GdYH2Br4 [P-6m2] | r2SCAN+rVV10 shifted to the HSE06 gap | long-wavelength refractive index 2.03 | high-frequency dielectric constant 4.10 | optical constant n at 589 nm 2.07 | zero-frequency electronic birefringence Δn(0) 0.064 | birefringence (λ = 589 nm) 0.074 | Abbe value 31
CuTlCsCl6 [C2] | r2SCAN+rVV10 | local magnetic moment on Cu 0.58 μB
Cr2K2GeSe6 [C2/m] | r2SCAN+rVV10 | AFM–PM transition temperature TN 29 K | T_MFA 115 K | asymptotic Curie temperature -1.9 K | spin wave (SW) bandwidth WSW 40 meV | maximum magnon velocity 6.0 km/s
SnFe6Sc12 [Im-3] | DFT (r2SCAN) | Sc 3d orbital occupancy per atom 1.9 | band center ε_3d − EF of occupied Sc states -1.44 eV | Fe 3d orbital occupancy per atom 6.9 | band center ε_3d − EF of occupied Fe states -2.27 eV | Sn 5s orbital occupancy per atom 1.4 | band center ε_5s − EF of occupied Sn states -7.86 eV
Sn2Au6Sr3Si [P-3m1] | DFT (r2SCAN) | CIE L* 75 | CIELAB red-green coordinate a* 5 | CIELAB yellow-blue coordinate b* -7 | colour coordinate C* (CIELAB) 8
Sn2CsCl5 [I4/mcm] | r2SCAN+rVV10 shifted to the HSE06 gap | direct optical absorption onset E_onset at 1 μm⁻¹ 3.93 eV | calculated absorption onset energy minus bandgap 0.10 eV | direct optical absorption onset E_onset at 10 μm⁻¹ 4.02 eV | direct contribution to the absorption coefficient at 589 nm 0.00 per μm | limiting efficiency of a 0.5-micrometre-thick solar cell based on the direct absorption spectrum 0.1 %
U3YP4 [Cmmm] | DFT (r2SCAN) | CIE L* 64 | CIELAB red-green coordinate a* 1 | CIELAB yellow-blue coordinate b* -1 | colour coordinate C* (CIELAB) 1
NiSrGeN [P4/nmm] | DFT (r2SCAN) | Ge–N nearest-neighbor distance 1.81 Å | Ni–Ge nearest-neighbor distance 2.37 Å | Sr–N nearest-neighbor distance 2.58 Å
C10H15Cl2CrO [P-1] | r2SCAN+rVV10 | H–C nearest-neighbor distance 1.09 Å | NN C–C separation 1.40 Å | Cr–O nearest-neighbor distance 1.57 Å | Cr–Cl nearest-neighbor distance 2.22 Å
RhRuFeGe [F-43m] | DFT (r2SCAN) | volume-normalized absorption cross section of a small nanosphere in water (400–700 nm) 9.1 μm²/μm³ | volume-normalized absorption cross section of a small nanosphere in water (700–1350 nm) 3.5 μm²/μm³
CrRaN3 [P21/m] | hybrid DFT (HSE06) | calculated band gap in one spin channel 1.92 eV
Y2MgCoO6 [P21/c] | hybrid DFT (HSE06) | maximum absolute site-projected moment within Co spheres 0.99 μB
LiAlC2N4 [Pbcn] | DFT (r2SCAN) | Vzz at the Li nucleus 0.065 ×10²¹ V/m² | electric field gradient asymmetry η at the lithium nucleus 0.42 | magnitude of e²qQ/h at the Li site 0.063 MHz | highest pure quadrupole resonance frequency of lithium 0.032 MHz | Vzz at the Al nucleus 0.26 ×10²¹ V/m² | electric field gradient asymmetry η at the aluminum nucleus 0.78
AlCu6Ba12 [Im-3] | DFT (r2SCAN) | bulk modulus B 14 GPa
MnPbCsCl6 [P1] | r2SCAN+U+rVV10 | absolute local spin moment on Mn including SOC 3.72 μB | net spin moment with SOC 4.00 μB per formula unit
Sc8CS4 [R-3m] | DFT (r2SCAN) | free-carrier plasma energy without interband screening 1.47 eV | smallest principal Drude plasma energy ħω_p 1.39 eV | energy of the lowest plasmon mode 13.70 eV | localised surface plasmon Q factor (−ε1/ε2) for 633 nm light 0.10 | solar-weighted absorptance of an optically thick sample 50 % | visible transmittance T_vis at a film thickness of 10 nm 39 %